DFT results

Al$_4$Co$_2$Ni (R-3m) by MACE-MPA-0 (machine-learned potential) -> second-order elastic constant C$_{44}$ 76.56 GPa, Poisson's ratio from the Hill-averaged bulk and shear moduli 0.267, longitudinal sound velocity v$_l$ (polycrystalline) 7.100 km/s, shear sound speed (polycrystalline) 4.001 km/s, Θ$_D$ (elastic) 564.9 K